compound	system	functional	remark	result
reaction Al(iPr-amd)Cl2* → Al(iPr-amd)Cl* + Cl* on Al/Cu-terminated η2-CuAl(001) (axes b < c < a)	iPr-amd: N,N'-diisopropylacetamidinate	harmonic transition-state theory on RPBE//rev-vdW-DF2	-	log10 of the reverse reaction rate per site in s⁻¹ at unit coverages and 300 °C 11.5; log10 of the reactive sticking coefficient at 300 °C -9.7
the reaction SiH3CH3* → CH3* + SiH3* on Si-terminated tetragonal WSi2(112) precovered with 14.5 Si per nm²	1.24 nm² cell	harmonic transition-state theory on optB88-vdW//rev-vdW-DF2	the same calculation in rev-vdW-DF2 missed its lab check on clean surfaces' barriers; the surface itself rearranges; an adsorbed state may be short-lived; the layer rearranges into a lower form than its reference; the search may have missed a lower arrangement of the layer	log10 of the reverse reaction rate per site in s⁻¹ at unit coverages and 300 °C -20.9